At the DFT-PBEsol level, ordered Sc0.5In0.5N (R-3m, No. 166) shows a lowest q = 0 optical phonon frequency ν_opt (minus sign if imaginary) of 133.2 1/cm, a mean clamped-ion dielectric constant of 9.050, a n_avg (long-wavelength limit, mean over directions) of 3.008 and a refractive index difference n_e − n_o of -0.087. According to DFT-PBEsol, Ba1 Li2 P2 Sr1 (Imm2, No. 44) (remark: doubtful: differences from other cells or methods may come from unequal k-meshes, smearings or other settings) has a coefficient of linear expansion at 300 K averaged over the three principal axes of 13.89 ppm/K and a macroscopic Grüneisen parameter at 300 K of 1.147. According to GAM, ringwoodite (Mg2SiO4) (+3% uniaxial strain parallel to [111]) has a total energy per atom referenced to zero strain of 8.401 meV/atom and a stress along the uniaxial loading direction (positive for tension) of 9.241 GPa. According to PET-MAD-S 1.6 (machine-learned potential), Ag2 Se2 Sr1 (P-3m1, No. 164) (remark: without LO-TO splitting) has a highest optical phonon frequency at Γ of 161 1/cm. According to DFT-PBEsol, Al1 Ga1 N5 Sc3 (R3m, No. 160) (remark: without LO-TO splitting) has a highest optical phonon frequency at Γ of 698 1/cm. According to DFT-r2SCAN, Al2 Be1 Se1 Te3 (P1, No. 1) (+1.5% uniaxial strain parallel to [100]) has a lowest q = 0 optical phonon frequency ν_opt (minus sign if imaginary) of 78.37 1/cm, a mean clamped-ion dielectric constant of 6.748 and a n_avg (long-wavelength limit, mean over directions) of 2.598. According to DFT-PBEsol, Mg2 Pd2 Sn1 (Immm, No. 71) has a formation enthalpy of -0.55 eV atom⁻¹. At the DFT-HSE06 level, irarsite (IrAsS) (P213) shows a calculated VBM–CBM gap of 2.61 eV.